First-principles data

Q: What does r²SCAN give for an O atom (bonded to 2 In and 1 Ga; 3.83 Å from the defect) at interstitial H (charge -1; as H on metal; nearest metals Zn at 1.7 Å, Ga at 1.7 Å, Ga at 3.1 Å, In at 3.4 Å and In at 3.4 Å) in amorphous InGaZnO₄ (remark: not checked against measurements; a learned potential made the glass; usually not the lowest form at this charge; includes a lasting rearrangement of the glass; without the cell's charged background, about 0.2 eV higher per unit of positive charge; with the core hole its sign may differ)?
A: The O 1s XPS binding energy shift (initial-state approximation) referenced to the mean of all O sites in the defect-free film is -0.14 eV and the ΔE_B(O 1s, initial state) with respect to the same site in the defect-free cell is -0.07 eV.